Computed values

Within PBEsol, a P dopant on a S site (P_S) (2-fold site) in SrB2S4 (R-3, #148) (1-in-24 replacement) is found to have a lattice parameter a of 8.632 Å, a c lattice constant of 21.16 Å, an average bond length at the dopant site (2 nearest neighbors) of 1.895 Å and a ΔV/V (per-atom volumes) of -1.674 %.